First-principles data

Calculations on Ca₂LiIO₆ (#148) with DFT (PBE) yield a magnetization M of 0.00 μB/atom.
Calculations on TaLiN₂ (#141) with r2SCAN+rVV10 yield a magnetization M of 0.00 μB/atom.
Calculations on Fe₃Al (triiron aluminide) (#225) with r2SCAN meta-GGA yield a magnetization M of 1.86 μB/atom. As measured, Fe3Al (Fm-3m) has a saturation moment per atom of 1.3 μB.
Calculations on Pt₅Eu (#191) with r2SCAN meta-GGA yield a magnetization M of 0.00 μB/atom.
With r2SCAN+U, we obtain for ScVO₄ (scandium vanadate) (#63) a magnetization M of 0.00 μB/atom.
Calculations on OsNb₂Sb₇ (#139) with r2SCAN meta-GGA yield a magnetization M of 0.00 μB/atom.
With HSEsol, we obtain for Zn₂SrAs₂ (#139) a magnetization M of 0.00 μB/atom.
Calculations on VTlK₂S₄ (#121) with r2SCAN meta-GGA yield a magnetization M of 0.00 μB/atom.
Calculations on NiAs-type manganese selenide (#194) with DFT (PBE) yield a magnetization M of 0.00 μB/atom.
Calculations on LiMn4AlAs4 (I-42m) with r2SCAN meta-GGA yield a magnetization M of 0.00 μB/atom.
Calculations on AlFeCa₂AsO₃ (#129) with r2SCAN meta-GGA yield a magnetization M of 0.00 μB/atom.
With r2SCAN+U+rVV10, we obtain for Rb2CoPdCl6 (P-3m1) a magnetization M of 0.00 μB/atom.
With r2SCAN meta-GGA, we obtain for AlCu₄Ti (#216) a magnetization M of 0.00 μB/atom.
With r2SCAN meta-GGA, we obtain for Al₂TiLi (#139) a magnetization M of 0.00 μB/atom.
With HSE06 hybrid DFT, we obtain for Cr3F8 (P-1) a magnetization M of 0.36 μB/atom.
With r2SCAN meta-GGA, we obtain for LaI₃ (lanthanum iodide) (#174) a magnetization M of 0.00 μB/atom.
With r2SCAN+rVV10, we obtain for Ba(BF4)2 (C2/m) a magnetization M of 0.00 μB/atom.
With DFT (PBE), we obtain for Sr2Mg(BO3)2 (C2/m) a magnetization M of 0.00 μB/atom.
Calculations on CdI2-type platinum dioxide with HSE06+D3 yield a magnetization M of 0.00 μB/atom.
Calculations on BiPbO₂F (#11) with r2SCAN meta-GGA yield a magnetization M of 0.00 μB/atom.
Calculations on CuK₂O₂ (#71) with r2SCAN+rVV10 yield a magnetization M of 0.00 μB/atom.
Calculations on Ti₂AlCsO₆ (#71) with r2SCAN meta-GGA yield a magnetization M of 0.00 μB/atom.
With r2SCAN meta-GGA, we obtain for LiNa₅ (#189) a magnetization M of 0.00 μB/atom.
With r2SCAN meta-GGA, we obtain for Fe₂Ra₂O₅ (#139) a magnetization M of 0.00 μB/atom.